| formula | symmetry | system | experiment | theory | result |
|---|---|---|---|---|---|
| trigonal AlAuSSe | P3m1, trigonal | - | - | LDA | formation energy -0.42 eV/atom |
| CsCl-type thallium(I) chloride | - | - | electron mass 0.56 m_e (CsCl structure, polaron mass, R point) | GGA-PBE | mean electron effective mass 0.25 m_e |
| ilmenite cadmium metastannate | R3̄, rhombohedral | +1.6% uniaxial strain along [0001] | unstrained CdSnO3 (ilmenite, R-3): a = 5.453, c = 14.96 Å (298 K); unstrained CdSnO3 (perovskite type, Pnma): density 7.615 g/cm³ (X-ray cell volume) | GGA-PBEsol | lattice constant a 5.472 Å; lattice constant c 15.23 Å; density 7.039 g/cm³; mean distance to the nearest neighbour 2.097 Å; shortest distance from O to its first shell of neighbours 2.063 Å; longest distance from O to its first shell of neighbours 2.234 Å |
| trigonal Ge₂ScGaS₅ | P3m1, trigonal | at 8 GPa | - | rev-vdW-DF2 | lattice constant a 3.597 Å; lattice constant c 14.28 Å; density 4.360 g/cm³; mean distance to the nearest neighbour 2.489 Å; shortest distance from Sc to its first shell of neighbours 2.442 Å; longest distance from Sc to its first shell of neighbours 2.636 Å |
| monoclinic HfTi₂CN₂ | C2/c, monoclinic | - | - | PET-MAD-S 1.6 (machine-learned potential) | shear modulus (Hill average) 159.2 GPa; Young's modulus (Hill average) 390.5 GPa; highest zone-centre vibration of the computed cell 663.4 cm⁻¹; energy relative to the Imm2 order -3.215 meV/atom |
| hexagonal MoWP₂Br₂ | P6̄m2, hexagonal | - | - | PBE+D3(BJ) | formation energy -0.02 eV/atom |
| orthorhombic Ni₂GeSi | Pmc2₁, orthorhombic | -1.2% biaxial strain in the (001) plane | - | rev-vdW-DF2 | density of states within about 0.2 eV of the Fermi level 0.288 states/eV per atom; energy relative to the unstrained cell 2.215 meV/atom; mean in-plane stress, positive in tension -1.910 GPa |
| tetragonal Al₄CoRhFe₂ | P4/mmm, tetragonal | - | - | GGA-PBE | net magnetic moment 0.14 μB/atom |